Calculated properties

Task: estimate the rMS-RPBEl result for HgZn3Te2S2 (Cm) (remark: doubtful).
Answer: harmonic mean of the directional hole effective masses 0.467 m_e

Q: What does DFT-r2SCAN give for BaSrSi (Pnma)?
A: The calculated density is 3.873 g/cm3, the avg. NN distance rNN is 3.284 angstrom, the lattice parameter a is 8.596 angstrom, the b lattice parameter is 5.251 angstrom, the lattice constant c is 9.612 angstrom and the Sr-site bond length averaged over the 4 nearest neighbours is 3.244 angstrom.

Q: What does DFT-HSE06 give for In2Ga4PAs5 (Pmm2) (-2.4% uniaxial strain along [001]) (remark: without LO-TO splitting)?
A: The top zone-centre optical mode is 365 cm⁻¹.

Q: What does DFT (LDA) give for orthorhombic ZrAsSe (Immm)?
A: The mean density of states in a window of roughly ±0.2 eV centred on EF is 0.133 states/eV per atom.

Q: What does DFT-HSE06 give for rhombohedral In2Al2P3As (R3m) (+1.5% equibiaxial strain in (0001))?
A: The lowest zone-center optical phonon frequency (negative if imaginary) is 44.79 cm⁻¹.

Task: estimate the DFT-HSE06 result for tetragonal Ta4Au (I4/m) (+1% equibiaxial strain in (110)).
Answer: calculated bandgap 0.00 eV

Task: estimate the DFT-r2SCAN result for rhombohedral Al7As4Sb3 (R3m) (at the lattice parameters of Al7P4Sb3).
Answer: avg. NN distance rNN 2.467 angstrom and As-site bond length averaged over the 4 nearest neighbours 2.455 angstrom

Task: estimate the DFT (LDA) result for rhombohedral GeSn8C (R3m) (remark: doubtful: it includes the strain energy of another functional's geometry).
Answer: E_f 0.44 eV per atom

Q: What does DD-PBE0 give for rhombohedral HgGa4P4S (R3m)?
A: The calculated bandgap is 1.85 eV.

Task: estimate the SevenNet-l3i5 (machine-learned potential) result for Ag2CoSnS4 (I-42m) (+0.8% biaxial strain in the (100) plane).
Answer: ω_max(Γ) of the simulation cell 282.0 cm⁻¹, ΔE vs. the undeformed cell 0.345 meV per atom and mean in-plane stress σ∥ (positive = tensile) 0.305 GPa

Q: What does DFT (LDA) give for orthorhombic Rb3K3OSe2 (Fmm2)?
A: The average electron effective mass is 0.27 m_e.

Task: estimate the DFT-HSE06 result for tetragonal ZrTa2Al4 (I4/mmm).
Answer: elastic modulus C44 97.51 GPa, Poisson's ratio from the Hill-averaged bulk and shear moduli 0.216, polycrystalline longitudinal sound velocity 6.066 km s⁻¹, shear sound speed (polycrystalline) 3.652 km s⁻¹ and Debye temperature from elastic constants 464.1 K